Computed values

Crystal  Space group  Functional  Result
Na1 Nb13 O33  #12  r²SCAN shifted to the HSE06 gap  static index of refraction (electronic only) 2.15; electronic part of the relative permittivity (εel) 4.61; index of refraction at 589 nm 2.22; long-wavelength refractive-index anisotropy 0.078; birefringence at a wavelength of 589 nm 0.091; Abbe number 21
phenakite-type LiZnAsO4  -  r²SCAN shifted to the HSE06 gap  static index of refraction (electronic only) 1.67; electronic part of the relative permittivity (εel) 2.79; index of refraction at 589 nm 1.69; long-wavelength refractive-index anisotropy 0.016; birefringence at a wavelength of 589 nm 0.016; Abbe number 50
Ac2 Cs3 Np1 Te6  #12  r²SCAN+rVV10 shifted to the HSE06 gap  static index of refraction (electronic only) 2.30; electronic part of the relative permittivity (εel) 5.28; index of refraction at 589 nm 2.49; long-wavelength refractive-index anisotropy 0.122; birefringence at a wavelength of 589 nm 0.224; direct absorption onset at α = 1 μm⁻¹ 2.43 eV
In1 Li1 Mg2 Te4  #121  r²SCAN+rVV10 shifted to the HSE06 gap  static index of refraction (electronic only) 2.41; electronic part of the relative permittivity (εel) 5.79; index of refraction at 589 nm 2.62; long-wavelength refractive-index anisotropy 0.002; birefringence at a wavelength of 589 nm 0.007; direct absorption onset at α = 1 μm⁻¹ 2.73 eV
S4 Sn1 Zn2  #121  r²SCAN shifted to the HSE06 gap  static index of refraction (electronic only) 2.37; electronic part of the relative permittivity (εel) 5.62; index of refraction at 589 nm 2.51; long-wavelength refractive-index anisotropy 0.007; birefringence at a wavelength of 589 nm 0.007; Abbe number 11
Bi4 Ca2 La1 Pa1  #10  r²SCAN+rVV10 shifted to the HSE06 gap  static index of refraction (electronic only) 4.29; electronic part of the relative permittivity (εel) 18.4; index of refraction at 589 nm 3.34; long-wavelength refractive-index anisotropy 0.309; birefringence at a wavelength of 589 nm 0.263; direct absorption onset at α = 1 μm⁻¹ 0.47 eV
P1 S5 Tl1 V1  #12  r²SCAN shifted to the HSE06 gap  static index of refraction (electronic only) 2.54; electronic part of the relative permittivity (εel) 6.44; index of refraction at 589 nm 2.71; long-wavelength refractive-index anisotropy 0.364; birefringence at a wavelength of 589 nm 0.297; direct absorption onset at α = 1 μm⁻¹ 1.48 eV
Ba2 Pt1 Se1  #123  r²SCAN+rVV10 shifted to the HSE06 gap  static index of refraction (electronic only) 2.84; electronic part of the relative permittivity (εel) 8.09; index of refraction at 589 nm 3.33; long-wavelength refractive-index anisotropy 0.087; birefringence at a wavelength of 589 nm 0.077; direct absorption onset at α = 1 μm⁻¹ 1.62 eV
PbMnNpO5  P-1  r²SCAN+U shifted to the HSE06 gap  static index of refraction (electronic only) 2.25; electronic part of the relative permittivity (εel) 5.08; index of refraction at 589 nm 2.40; long-wavelength refractive-index anisotropy 0.192; birefringence at a wavelength of 589 nm 0.220; direct absorption onset at α = 1 μm⁻¹ 2.66 eV
Cs2 I4 Pb1  #12  r²SCAN+rVV10 shifted to the HSE06 gap  static index of refraction (electronic only) 2.07; electronic part of the relative permittivity (εel) 4.27; index of refraction at 589 nm 2.18; long-wavelength refractive-index anisotropy 0.063; birefringence at a wavelength of 589 nm 0.081; Abbe number 13
C10H9BrN4S  P-1  r²SCAN+rVV10 shifted to the HSE06 gap  static index of refraction (electronic only) 1.90; electronic part of the relative permittivity (εel) 3.62; index of refraction at 589 nm 2.00; long-wavelength refractive-index anisotropy 0.602; birefringence at a wavelength of 589 nm 0.738; Abbe number 11
As2 Co1 O4  #84  r²SCAN+U shifted to the HSE06 gap  static index of refraction (electronic only) 1.99; electronic part of the relative permittivity (εel) 3.95; index of refraction at 589 nm 2.04; long-wavelength refractive-index anisotropy 0.096; birefringence at a wavelength of 589 nm 0.106; Abbe number 24